Computed values

r2SCAN meta-GGA predicts that Ba$_2$LuCu$_3$O$_7$ (space group Pmmm) has a per-atom electron population of the occupied Ba(5p) states of 5.9, an occupied Ba 5p band center relative to the Fermi level of -10.93 eV, a per-atom electron population of the occupied Lu(5d) states of 1.2, an occupied Lu 5d band center relative to the Fermi level of -3.89 eV, a per-atom electron population of the occupied Lu(4f) states of 14 and an occupied Lu 4f band center relative to the Fermi level of -3.01 eV.
r2SCAN+rVV10 gives Tl2Nb3Cl9 (space group C2/m) a per-atom electron population of the occupied Tl(6s) states of 2.0, a barycentre of the filled part of the Tl 6s band referenced to the valence band edge E$_v$ of -4.68 eV, a per-atom electron population of the occupied Tl(6p) states of 0.7, a per-atom electron population of the occupied Nb(4d) states of 3.8, a barycentre of the filled part of the Nb 4d band referenced to the valence band edge E$_v$ of -3.13 eV and a per-atom electron population of the occupied Cl(3p) states of 5.3.
r2SCAN meta-GGA predicts that Ca2NpIr3 (space group R-3m) has a per-atom electron population of the occupied Np(6d) states of 3.4, an occupied Np 6d band center relative to the Fermi level of -3.03 eV, a per-atom electron population of the occupied Np(5f) states of 4.2, an occupied Np 5f band center relative to the Fermi level of -1.41 eV, a per-atom electron population of the occupied Ir(5d) states of 8.0 and an occupied Ir 5d band center relative to the Fermi level of -2.67 eV.
r2SCAN+rVV10 predicts that C$_{12}$H$_8$Ag$_2$FeN$_8$ (space group C2/c) has a per-atom electron population of the occupied Ag(4d) states of 9.7, a barycentre of the filled part of the Ag 4d band referenced to the valence band edge E$_v$ of -3.15 eV, a per-atom electron population of the occupied Fe(3d) states of 6.5, a barycentre of the filled part of the Fe 3d band referenced to the valence band edge E$_v$ of -1.02 eV, a per-atom electron population of the occupied C(2p) states of 2.5 and a barycentre of the filled part of the C 2p band referenced to the valence band edge E$_v$ of -5.50 eV.
r2SCAN+rVV10 gives RbCu$_2$ICl$_2$ (space group P2$_1$/m) a per-atom electron population of the occupied Rb(4p) states of 6.0, a barycentre of the filled part of the Rb 4p band referenced to the valence band edge E$_v$ of -10.45 eV, a per-atom electron population of the occupied Cu(3d) states of 9.8, a barycentre of the filled part of the Cu 3d band referenced to the valence band edge E$_v$ of -1.19 eV, a per-atom electron population of the occupied I(5p) states of 5.4 and a barycentre of the filled part of the I 5p band referenced to the valence band edge E$_v$ of -3.27 eV.
r2SCAN+rVV10 predicts that C14H15ClN2 (space group P21) has a per-atom electron population of the occupied Cl(3p) states of 5.1 and a barycentre of the filled part of the Cl 3p band referenced to the valence band edge E$_v$ of -3.61 eV.
r2SCAN meta-GGA gives Pt$_6$AgIn$_8$ (space group R$\bar{3}$) a per-atom electron population of the occupied In(5p) states of 2.0 and an occupied In 5p band center relative to the Fermi level of -3.81 eV.
r2SCAN+rVV10 predicts that AgScSnTe$_3$ (space group P2$_1$/m) has a per-atom electron population of the occupied Sn(5p) states of 1.8, a per-atom electron population of the occupied Te(5s) states of 1.8, a barycentre of the filled part of the Te 5s band referenced to the valence band edge E$_v$ of -11.21 eV, a per-atom electron population of the occupied Te(5p) states of 4.6 and a barycentre of the filled part of the Te 5p band referenced to the valence band edge E$_v$ of -2.58 eV.